First-principles data

amorphous In2O3–ZnO–SnO2–WO3 (50.4 mol% In2O3, 22.6 mol% ZnO, 13.5 mol% SnO2, 13.5 mol% WO3) by r2SCAN (remark: a learned potential made the glass) → static relative permittivity εr 15.9
amorphous Ge34Se30Te23Sb13 by r2SCAN (remark: a learned potential made the glass) → static relative permittivity εr 23.9
amorphous Ge27Se26Si24Te23 by r2SCAN (remark: a learned potential made the glass) → static relative permittivity εr 14.5
amorphous ZrO2–La2O3 (78.8 mol% ZrO2, 21.2 mol% La2O3) by r2SCAN (remark: a learned potential made the glass) → static relative permittivity εr 23.6
amorphous La0.85Al0.09Si0.06O1.4N0.09 by r2SCAN (remark: a learned potential made the glass) → static relative permittivity εr 27.7
amorphous In2O3-SnO2-ZnO (42.9 mol% SnO2 and 14.3 mol% ZnO, balance In2O3) by r2SCAN (remark: a learned potential made the glass) → static relative permittivity εr 16.7
amorphous TiO2-GeO2-SiO2 (molar ratio 73:18:9) by r2SCAN (remark: a learned potential made the glass) → static relative permittivity εr 20.8
amorphous ZnO–Ga2O3–HfO2 (67.4 mol% ZnO, 12.4 mol% Ga2O3, 20.2 mol% HfO2) by r2SCAN (remark: a learned potential made the glass) → static relative permittivity εr 13.9
amorphous S40Ge33Se27 by r2SCAN (remark: a learned potential made the glass) → static relative permittivity εr 6.91
amorphous Al67La33 oxide by r2SCAN (remark: a learned potential made the glass) → static relative permittivity εr 15.7
amorphous Hf52La25Si23 oxynitride with 46% N by r2SCAN (remark: a learned potential made the glass) → static relative permittivity εr 19.1
amorphous TiO2–Nb2O5–Ta2O5 (66.7 mol% TiO2, 22 mol% Nb2O5, 11.3 mol% Ta2O5) by r2SCAN (remark: a learned potential made the glass) → static relative permittivity εr 26.9
amorphous Si0.61Ca0.15Mg0.13B0.11O0.75N0.61 by r2SCAN (remark: a learned potential made the glass) → static relative permittivity εr 8.11
amorphous Al58Hf23Ti19 oxide by r2SCAN (remark: a learned potential made the glass) → static relative permittivity εr 14.7
amorphous In2O3–HfO2–WO3 (58.7 mol% In2O3, 30.2 mol% HfO2, 11.1 mol% WO3) by r2SCAN (remark: a learned potential made the glass) → static relative permittivity εr 17.3
amorphous Lu2O3–HfO2–ZrO2 (33.3 mol% Lu2O3, 41.3 mol% HfO2, 25.3 mol% ZrO2) by r2SCAN (remark: a learned potential made the glass) → static relative permittivity εr 18.4